Calculated properties

* monoclinic InGaZnO<sub>4</sub> (P2/m), indium–oxygen divacancy (V<sub>In</sub>–V<sub>O</sub>), ordered cation sublattice, sites In(6 O, d̄ = 2.19 Å) and O(3 In + 1 Zn, d̄ = 2.12 Å), M = 1 μB at q = 0 and 0 μB at q = -1: DD-r2SCAN (remark: from an extrapolated curve; such barriers missed their lab check, and real ones can be far lower) ΔE<sub>b</sub> for hole capture, q = -1 (classical, from potential energy curves along the configuration coordinate) 0.10 eV
* quartz (SiO<sub>2</sub>) (P3<sub>2</sub>21), carbon at the silicon position neighboring magnesium at the silicon position (C<sub>Si</sub>–Mg<sub>Si</sub>), charge state -1, total spin 1/2, approximate point group C1: r2SCAN on HSE06 geometries total spin population on the C atoms 0.00 electrons, total spin population on the Mg atoms 0.00 electrons, total spin population on the O atoms 1.01 electrons, total spin population on the Si atoms -0.01 electrons